DFT results

hafnium rhodium zinc silicide HfRh₄Zn₂Si (P4/mmm, No. 123), Ga_Si defect, 1 in 4
functional: DFT (PBEsol)
substitution energy: 0.25 eV

ordered CoAl₁.₅Ga₀.₅ (Pn-3m, No. 224)
functional: r2SCAN meta-GGA
density: 5.072 g/cm³
mean distance to the nearest neighbour: 2.426 Å
lattice constant a: 5.602 Å
mean distance from Al to its 4 nearest neighbours: 2.426 Å
mean distance from Ga to its 4 nearest neighbours: 2.426 Å

lead tin sulfide Pb₂SnS₃, (100) film, about 8 Å thick ({110} on the underlying cubic axes)
functional: rVV10
computed smallest direct gap: 1.115 eV

indium gallium phosphide InGa₆P₇ (R3m, No. 160), neutral V_Ga defect (site 6 of 6), 42-atom cell
functional: r2SCAN meta-GGA
remark: doubtful: the moment doesn't fit the electron count, so bands are partly filled on this k-mesh
net spin moment of the cell: 2.111 μB
largest spin moment on one atom: 0.311 μB

ordered Hf₀.₅Ti₀.₅O₂ (I4₁md, No. 109)
functional: SevenNet-l3i5 (machine-learned potential)
elastic Debye temperature: 545.3 K

(11-20)-oriented Ge1 I1 O6 Rb1 surface (P312, No. 149), 7.6 Å film
functional: HSE06 hybrid DFT
surface energy: 0.84 J/m2

cesium thallium antimonide Cs₂TlSb (Imm2, No. 44), (100) face, 13.8 Å film
functional: HLE16
electron affinity: 1.39 eV

(100)-oriented Ag2 Al2 S1 Se3 surface (C2, No. 5), 16.3 Å film
functional: SCAN
electron affinity: 4.56 eV

Al1 As2 In4 Sb3 (Imm2, No. 44)
functional: r2SCAN meta-GGA
volume: 31.2 Å³/atom

HfPdCu intermetallic (I4mm, No. 107), (110) face, 7.1 Å film
functional: r2SCAN meta-GGA
mean distance to the nearest neighbour: 2.671 Å
distance between the film's outermost nuclei: 4.781 Å
shortest distance between two atoms: 2.631 Å

Ti₅MnRh₄ intermetallic (P4/mmm, No. 123), (110) face, 8.4 Å film
functional: HSE06 hybrid DFT
computed band gap: 0.00 eV

CaCl2 (P42/mnm), (101) surface, 3.5 Å film
functional: HSEsol
ionization energy: 7.57 eV